| Crystal | Space group | System | Method | Remark | Result |
|---|---|---|---|---|---|
| gaseous TaCl2(OEt) | - | name: dichloro(ethoxo)tantalum | binary-encounter-Bethe (BEB) theory on Hartree-Fock orbitals with an ωB97M-V threshold | not checked against measurements; Hartree-Fock's electronic state may differ from DFT's; spin-contaminated | ionization rate constant K_iz for Maxwellian electrons at T_e = 2 eV 1e-15 m³/s; ionization rate constant K_iz for Maxwellian electrons at T_e = 3 eV 5.4e-15 m³/s; ionization rate constant K_iz for Maxwellian electrons at T_e = 5 eV 2.7e-14 m³/s; ionization rate constant K_iz for Maxwellian electrons at T_e = 10 eV 1.3e-13 m³/s |
| p(2×1)-O/Mo(110) (0.5 ML, threefold hollow) | - | O atom (bonded to C, and to 2 Mo of the surface) of intact adsorbed benzaldehyde, at a coverage of 0.89/nm² | r²SCAN+rVV10 | - | interatomic distance between bonded O and C atoms 1.41 Å; shortest O(adsorbate)–Mo(surface) bond length 2.10 Å; length of the longest bond from oxygen to surface molybdenum 2.18 Å; height h above the top non-H atom of the adsorbate-free slab 0.6 Å |
| bare Si(100) in the p(2×2) buckled-dimer reconstruction | - | C atom (bonded to 3 H and O) of intact adsorbed SiMe3(OMe), at a coverage of 0.85/nm² | r²SCAN ΔSCF on r²SCAN+rVV10 geometries | its lab check passed, but had no case like this; at best metastable, as a reacted form is lower; less sure, as electrons probably drifted into a level that the hole pulls down | C 1s XPS binding energy referred to the vacuum level of the surface before adsorption and calibrated to a single measured peak 292.00 eV |
| amorphous Si₃N₄ with 4.3×10¹⁴ cm⁻² NH₂ and 4.3×10¹⁴ cm⁻² NH | - | reaction N-H* + HfCl4 → N-HfCl3* + HCl at a full inhibitor layer of 1,2,4-triazole (bound by triazole + NH2* → C2H2N3* + NH3; 3.4 per nm²), in-plane cell area 1.16 nm², pressure of the gas 10 Pa | transition-state theory on r²SCAN+rVV10 | not checked against measurements; its edge-sharing tetrahedra may be unusually reactive; one patch of a glass that a learned potential made; the slab has a lower form; with estimated vibrations | 250 °C desorption rate constant of the gaseous product, as log10(k/s⁻¹) 12.8; decadic logarithm of the reaction probability per incident molecule at 250 °C -9.0 |
| vapor-phase conversion of TiBr₄ and Al(CH₃)₃ into Ti(CH₃)Br₃ and Al(CH₃)₂Br by exchange of ligands | - | - | transition-state theory with Eckart tunneling on r²SCAN-D4//ωB97X-D3(BJ) | not checked against measurements; overstated, as the saddle lies below the reactants | log₁₀[k_∞(100 °C)/(cm³ molec⁻¹ s⁻¹)] -15.7; log₁₀[k_∞(200 °C)/(cm³ molec⁻¹ s⁻¹)] -15.5; log₁₀[k_∞(300 °C)/(cm³ molec⁻¹ s⁻¹)] -15.3; log₁₀[k_∞(400 °C)/(cm³ molec⁻¹ s⁻¹)] -15.1 |
| adsorbate-free Ru(0001) | - | surface Ru atom (bonded to 9 Ru, and to S of the adsorbate; level with the adsorbate-free surface's top heavy atom; one of 2 alike) beside reacted MeSH (split into CH3S (on Ru) and H (on Ru)), at a coverage of 0.99/nm² | RPBE ΔSCF on r²SCAN+rVV10 geometries | its lab check passed, but had no case like this; other products may be lower | Ru 3d5/2 BE (vs. E_F, one-point calibration to experiment) 279.73 eV; Ru 3d5/2 CLS relative to the substrate component -0.27 eV |
| InGaZnO₄ in a low-density amorphous state at 4.75 g/cm³ | - | In atom (bonded to 4 O; 3.43 Å from the defect) at interstitial H (charge -1; as H on metal; nearest metals Ga at 1.7 Å, Zn at 1.8 Å, Ga at 3.1 Å, In at 3.4 Å and In at 3.5 Å) | HSE06 on r²SCAN geometries | such values missed their lab check, which had only other elements; a learned potential made the glass; usually not the lowest form at this charge | ¹¹⁵In quadrupole coupling C_Q (eQV_zz/h) 280 MHz |
| non-crystalline HfO₂ with 6.7 surface OH groups per square nanometer | - | reaction [C4H9S]* + HfCp(NMe2)3 → NMe2* + [C4H9S]Hf(C5H5)(NMe2)2 (HfCp(NMe2)3 = (cyclopentadienyl)tris(dimethylamido)hafnium) at a full inhibitor layer of butanethiol (bound by BuSH + OH* → C4H9S* + H2O; 3.3 per nm²), cell footprint 1.19 nm² | HSE06-D3(BJ)//r²SCAN+rVV10 | not checked against measurements; from a constrained structure, not a true saddle; one patch of a glass that a learned potential made | transition-state level, with the zero of energy at the separated reactants 0.55 eV; activation energy from the adsorbed state 1.43 eV |
| S-site vacancy in a freestanding trigonal-prismatic (2H) MoS₂ monolayer | - | - | rev-vdW-DF2 | such values missed their lab check | charge-state transition level (0/1-) referenced to the VBM 1.61 eV; charge-state transition level (0/1-) under the CBM 0.12 eV; Fermi-level position of the 0/-1 charge-state transition, with the vacuum level as zero -4.55 eV |
| an extra Ca atom in amorphous AlN | - | charge +2, mean over cells | PBEsol on r²SCAN geometries | not checked against measurements; a learned potential made the glass; a lower path may be missing | migration barrier over 10 Å from the lowest-energy site 3.40 eV |
| gas-phase dissociation IrCp(CO)(SMe2)⁺ → IrCp(SMe2) + CO⁺ | - | - | ωB97M-V//ωB97X-D3(BJ) | not checked against measurements; a ground state's spin is unsure | energy of dissociation at 0 K 10.80 eV |
| second transition state (TS2) for breaking the Si-N bond of the Si3N4 model cluster Si(NH₂)(OH)₂-N(SiH₃)₂ with H₃PO₄ in water | - | 3 further explicit waters, etchant at 1 mol/L, associative path; at this point: H transfer | B3LYP-D4/C-PCM | - | r(Si–N_leaving) 1.883 Å; absolute value of the imaginary frequency 802 cm^-1 |
| SiCl₃I_ads → SiCl₃_ads + I_ads on silicon-terminated NiSi₂(111) | - | - | RPBE//rev-vdW-DF2 | - | apparent activation barrier, referenced to the gas-phase reactant 0.99 eV |
| aqueous cleavage of the Si-O bond of Si(OH)2-O in the ring Si(OH)2O(SiH2O)3 (a cluster model of SiO2) by water | - | 3 additional explicit water molecules, pure water, associative mechanism | ωB97M-V/SMD//B3LYP-D4 | this method missed its lab check | effective activation Gibbs energy at 25 °C (maximum rise above the lowest preceding minimum, reactants included) 87.1 kJ/mol; common logarithm of the transition-state theory (TST) rate per bond per second in pure water at 25 °C -2.5 |
| gaseous Ir(CO)⁺ | - | triplet, cation of: carbonyliridium | ωB97X-D3(BJ) | - | zero-point energy 0.221 eV |
| gaseous SiF3(SH) | - | - | PBE0-D3(BJ) | - | distance from the central Si to the ligand F atom 1.573 Å; distance from the central Si to the ligand S atom 2.090 Å; q(Si) of the central atom, IAO 1.83 e; QTAIM charge on the central Si 3.20 e |
| H-terminated Si(001)-(2×1) | - | reaction GeCl2(g) + H* → GeHCl2* (insertion in a surface bond) at a surface Ge atom next to Ge, calculated in a cell of 2.36 square nanometers | HSE06-D3(BJ)//r²SCAN+rVV10 | not checked against measurements | energy barrier relative to the adsorbed reactants 1.17 eV; energy of the activated complex with the isolated reactants taken as zero 0.40 eV; E_a (reverse) 1.69 eV; effective activation barrier E_eff (maximum height of any state above any preceding state) 1.17 eV |
| Pd5AgP | P4/mmm | - | RPBE | not checked against measurements | ħ²ω_p² (Drude, E ∥ a) 22.6 eV²; squared Drude plasma frequency (ħω_p)² along c 19.1 eV² |
| gas-phase dissociation Ga(EtCp)Me → Ga(EtCp) + CH3 | - | - | ωB97M-V//ωB97X-D3(BJ) | not checked against measurements | ΔE_diss(0 K) 0.28 eV |
| aqueous half-reaction [MoO3F2(H2O)]²⁻ + e⁻ ⇌ [MoO2F2(OH)2]³⁻ | - | - | PBE0-D3(BJ)/SMD//B3LYP-D4 with no outer waters and a literature proton hydration energy | the same calculation in ωB97M-V/SMD missed its lab check; the method's mean absolute error on like measurements is 0.38 V | E°_red (vs. SHE) -1.61 V |
| non-crystalline Al₂O₃ with 7.2 surface OH groups per square nanometer | - | reaction O-H* + SiH3Me → O-SiH2Me* + H2 (SiH3Me = methylsilane), cell footprint 1.11 nm² | r²SCAN+rVV10 | not checked against measurements; one patch of a glass that a learned potential made; other bonds change too; the slab has a lower form | energy of the adsorbed products relative to the separated reactants -0.82 eV; overall reaction energy, separated reactants to separated products -0.69 eV; gaseous product desorption energy 0.13 eV |
| gaseous Zn(allyl)2 | - | name: bis(allyl)zinc | binary-encounter-Bethe (BEB) theory on Hartree-Fock orbitals with an ωB97M-V threshold | not checked against measurements | total electron-impact ionization cross section Q_ion(10 eV) 0.603 Å²; total electron-impact ionization cross section Q_ion(12 eV) 1.42 Å²; total electron-impact ionization cross section Q_ion(15 eV) 3.22 Å²; total electron-impact ionization cross section Q_ion(20 eV) 6.90 Å²; total electron-impact ionization cross section Q_ion(30 eV) 12.3 Å²; total electron-impact ionization cross section Q_ion(50 eV) 16.9 Å² |
| t-phase HfO₂ (space group P42/nmc) with 9.38 cation% Sc and 9.38 cation% P | - | cell and ions relaxed to zero stress, single Hf₂₆Sc₃P₃O₆₄ SQS cell | PBEsol | not checked against measurements; the tetragonal cell is distorted, and is tetragonal only on average | shortest cell edge in the pseudocubic setting 5.005 Å; intermediate axis length of the pseudocubic unit cell 5.096 Å; length of the longest pseudocubic cell edge 5.159 Å |
| monoclinic (P21/c) ZrO₂ with Y on 6.25% and Ga on 6.25% of cation sites and compensating vacancies on 3.12% of O sites | - | cell and ions relaxed to zero stress, single Zr₂₈Y₂Ga₂O₆₂ SQS cell | r²SCAN | - | average clamped static dielectric constant 19.5; smallest principal value of ε_r^S (static) 16.7; middle eigenvalue of the static dielectric tensor at fixed strain 20.1; largest principal low-frequency dielectric constant, clamped (fixed strain) 21.6 |